formula  space group  case  functional  remark  result
amorphous In-Ga oxide (In:Ga = 1:1)  -  O atom (bonded to 1 In and 2 Ga; 2.98 Å from the defect) at an O vacancy (charge 0; the missing O was bonded to 3 In and 1 Ga; nearest metals Ga at 1.8 Å, In at 1.8 Å, In at 2.2 Å, In at 2.5 Å and Ga at 3.3 Å)  HSE06 on r2SCAN geometries  such values missed their lab check; a learned potential made the glass  ¹⁷O C_Q 5.99 MHz
aqueous cleavage of the Ge-S bond of Ge(OH)3-SGeH3 (a cluster model of sulfur-passivated germanium) by acid hydrolysis with H3O⁺  -  1 M etchant, 3 more waters treated explicitly, associative channel  ωB97M-V/SMD//B3LYP-D4  this method missed its lab check; probably too high, as the hydronium must stay beside the bond  ΔE<sub>el</sub>(separated reactants → reactant complex) -43.0 kJ mol⁻¹; ΔE<sub>elec</sub> of TS1 (Ge–O formation, 2 H transfers) vs. separated reactants 37.9 kJ mol⁻¹; electronic energy of the intermediate (IM, adduct) relative to the separated-reactant asymptote 20.6 kJ mol⁻¹; relative electronic energy of transition state 2 (Ge-S scission and H transfer, separated reactants as zero) 31.5 kJ mol⁻¹; electronic energy of the post-reaction complex with respect to the separated reactants -9.4 kJ mol⁻¹
4H-silicon carbide  P6<sub>3</sub>mc  silicon-vacancy-assisted migration of silicon-site bismuth, path: the lowest for long-range travel within one plane, charge -2  PBEsol  a rival form or path lies close; the supercell may bias an open shell's anisotropy; not checked against measurements  lowest principal value of the elastic dipole difference, saddle point minus orientation-averaged ground state (positive = expansive) -11.6 eV; second-largest eigenvalue of the migration dipole tensor P<sub>sad</sub> − ⟨P<sub>gs</sub>⟩, ground state averaged over its orientations, positive sign for dilation 13.3 eV; ΔP<sub>max</sub>, largest principal elastic dipole of the transition state after subtracting the orientation-averaged ground-state dipole (positive for dilatation of the crystal) 33.0 eV
α-cristobalite SiO<sub>2</sub>(101) surface with 4.9 single silanol groups per nm²  -  C atom (in a molecule with no bond to the surface; bonded to 2 H, N and C; one of 2 alike) of intact adsorbed SiMe3(NEt2), surface coverage 0.61 nm⁻²  r2SCAN+rVV10  -  interatomic distance between bonded C and H atoms 1.09 Å; interatomic distance between bonded C and N atoms 1.48 Å; C-C bond distance 1.52 Å; z − z(top heavy atom of the adsorbate-free surface) 1.7 Å
amorphous In-Ga-Zn-O (In:Ga:Zn = 1:3:2)  -  Ga atom (bonded to 4 O; 1.94 Å from the defect) at an O vacancy (charge 0; the missing O was bonded to 3 Ga; nearest metals Ga at 1.4 Å, Ga at 1.7 Å, Ga at 1.9 Å, Zn at 3.5 Å and Zn at 3.5 Å)  LAK on r2SCAN geometries  such values missed their lab check; a learned potential made the glass  NQCC C_Q for Ga-71 28.0 MHz
gas-phase dissociative electron attachment e⁻ + GaMeI2 → GaMeI + I⁻  -  -  CCSD(T)//ωB97X-D3(BJ)  not checked against measurements  0 K thermochemical threshold energy 0.13 eV
reaction Ir(cod)* → Ir* + cod* on Ir(211)  -  cod: 1,5-cyclooctadiene  r2SCAN+rVV10//rev-vdW-DF2  the same calculation in rev-vdW-DF2 missed its lab check; only an estimate, as no saddle converged  activation energy from the adsorbed reactant 1.35 eV
the gas-phase dissociation Mo(NtBu)F⁻ → Mo(NtBu)⁻ + F  -  -  ωB97M-V//ωB97X-D3(BJ)  not checked against measurements  E<sub>diss</sub> at 0 K 6.62 eV
the gas-phase dissociation CF2Cl2 → CF2Cl + Cl  -  -  ωB97M-V//ωB97X-D3(BJ)  not checked against measurements  bond dissociation energy at 0 K 3.51 eV
pentatungsten trisilicide  I4/mcm  antisite silicon on the tungsten sublattice, mult. 4, site sym. -42m  r2SCAN  -  defect relaxation volume (128-site supercell) -1.8 Å^3; net atomic charge of antisite Si from Bader analysis -0.04 e
gaseous SnMeF  -  name: fluoro(methyl)tin  PBE0-D3(BJ)//ωB97X-D3(BJ)  not checked against measurements  vertical ionization potential 8.84 eV; ionization energy (adiabatic) 8.57 eV; E(neutral) − E(anion) with both at the neutral equilibrium geometry 0.83 eV; adiabatic electron affinity EA_ad 0.95 eV; negative-ion vertical detachment energy 1.01 eV
ligand-transfer intermediate in the gas-phase reaction MoF<sub>6</sub> + AlH<sub>3</sub> → MoHF<sub>5</sub> + AlH<sub>2</sub>F  -  singlet spin state, old bonds retained alongside the new  ωB97M-V//ωB97X-D3(BJ)  not checked against measurements  H − H(separated reactants) at 298 K -105.5 kJ mol⁻¹
the gas-phase ion-pair formation e⁻ + Hf(OMe)4(CO) → Hf(OMe)4⁻ + CO⁺ + e⁻  -  -  PBE0-D3(BJ)//ωB97X-D3(BJ)  not checked against measurements  0 K thermochemical threshold energy 14.79 eV
missing O atom at the (100) 180° domain wall of ferroelectric orthorhombic Hf<sub>0.5</sub>Zr<sub>0.5</sub>O<sub>2</sub> (space group Pca2₁)  -  with the tetragonal pattern reversed and the polar layers in register, cations ordered in planes that alternate along c, charge +2, defect at (0.25, 0.25, 0.25) of the non-polar parent's cell, 4-fold O site, one defect per 51 Å² of wall  LDA on r2SCAN+rVV10 geometries  not checked against measurements; uncorrected for its images' field, which can attract the wall  magnitude of the energy change of the defect from one domain to the other 0.106 eV
tungsten trioxide  P2<sub>1</sub>/c  gallium-on-tungsten substitution  r2SCAN  this charge state isn't settled  d<sub>min</sub>(Ga–O), q = -3 1.91 Å; displacement of Ga from the lattice site in charge state -3 0.07 Å
single Na atom on free-standing monolayer 1H-WS<sub>2</sub> with a V_WS6 vacancy complex (one W and its six S neighbours missing)  -  adsorbed state, 74-atom supercell of the sheet  HSE06+rVV10 on r2SCAN+rVV10 geometries  -  highest occupied eigenvalue aligned to the electrostatic vacuum potential on the atom's side -5.75 eV; lowest unoccupied level relative to vacuum on the atom side -5.01 eV
amorphous Ga2O3  -  O atom (bonded to 3 Ga; 2.96 Å from the defect) (the higher in shift of 2 such) at an O vacancy (charge 0; the missing O was bonded to 3 Ga; nearest metals Ga at 1.3 Å, Ga at 1.7 Å, Ga at 3.0 Å, Ga at 3.2 Å and Ga at 3.3 Å)  r2SCAN  not checked against measurements; a learned potential made the glass; includes a lasting rearrangement of the glass; with the core hole its sign may differ  initial-state O 1s binding energy relative to the average for oxygen in the defect-free film 0.63 eV; O 1s BE shift (initial state only, same atom, defective minus pristine) 0.20 eV
amorphous gallium zinc oxide with an atomic Ga:Zn ratio of 1:1  -  O atom (bonded to 2 Ga and 1 Zn; 3.05 Å from the defect) at an O vacancy (charge 0; the missing O was bonded to 1 Ga and 3 Zn; nearest metals Zn at 1.5 Å, Ga at 1.7 Å, Zn at 1.8 Å, Zn at 2.5 Å and Ga at 3.3 Å)  r2SCAN  not checked against measurements; a learned potential made the glass; with the core hole its sign may differ  initial-state O 1s binding energy relative to the average for oxygen in the defect-free film -0.15 eV; O 1s BE shift (initial state only, same atom, defective minus pristine) -0.18 eV
clean (-111) facet of m-ZrO<sub>2</sub>  -  reaction Zr(tfac)2* + Htfac(g) → Zr(tfac)3* + H* (on O) (tfac = trifluoroacetylacetonate) at a top Zr atom (originally bonded to 6 O), simulation cell with a 1.33 nm² cross-section parallel to the surface  HSE06-D3(BJ)//r2SCAN+rVV10  not checked against measurements; a state may be metastable; crowded by its periodic images; the last uptake includes an O atom's return to its site  energy change on ligand uptake -0.13 eV
oxygen interstitial (O_i) in a-In-Ga-Zn-O with In:Ga:Zn = 2:1:2  -  charge -2, as an oxide ion, with O bonded to Zn at 2.06 Å, In at 2.09 Å, Ga at 2.11 Å, In at 2.26 Å  r2SCAN  a learned potential made the glass  highest harmonic LVM wavenumber of the defect in a rigid host 529 cm^-1; atoms-in-molecules (AIM) charge on that oxygen atom -1.30 e
elementary step Hf(NH<sub>2</sub>)I* → Hf(NH)I* + H* at the Hf/N-terminated (100) surface of HfN  -  -  harmonic transition-state theory on optB88-vdW//rev-vdW-DF2  the same calculation in rev-vdW-DF2 missed its lab check on barriers; the program warned about an electronic state; the barrier may be too low, as DFT didn't follow the whole path  200 °C forward rate constant, log10(k/s⁻¹) 5.8; 300 °C forward rate constant, log10(k/s⁻¹) 7.1; 400 °C forward rate constant, log10(k/s⁻¹) 8.0; log10 of the reverse rate coefficient in s⁻¹ per surface site at 300 °C, for unit coverages of the reacting species 1.5
Al<sub>3</sub>Lu(111) (L1_2, Cu3Au prototype) with one H* adsorbate per cell  -  lateral cell area of 120 Å²  r2SCAN  not checked against measurements  share of surface-reflected electrons that conserve k∥ 0.91; electron band-switching probability on reflection 0.32
ordinary bond between two Si atoms near the SiO<sub>2</sub>/Si(001) boundary in model 3  -  1.6 Å into the Si from interface 1, total charge 0, reaction: Si-Si + H2O → Si-OH + H-Si  HISS  one path at one site in one model; may include a change elsewhere in the stack; not checked against measurements  E<sub>a</sub>,fwd 3.12 eV; activation energy for the reverse reaction, E<sub>a</sub>,r 3.49 eV; ΔE<sub>rxn</sub> -0.37 eV
amorphous Ga-Zn oxide (Ga:Zn = 1:5)  -  H that isn't a hydroxyl's at an O vacancy holding one H (charge 0; with one electron trapped on metals)  r2SCAN  not checked against measurements; a learned potential made the glass; such forms are almost never the stable ones; some sites may ionize in a larger cell; some sites aren't minima in HSE06  site-averaged isotropic hyperfine constant of ¹H (11 sites) 57 MHz; lowest isotropic hyperfine constant of ¹H across 11 sites 6 MHz; maximum isotropic hfc constant for ¹H (11 sites) 219 MHz; variability (1 SD) of the Fermi contact term of the ¹H hyperfine interaction across 11 sites 61 MHz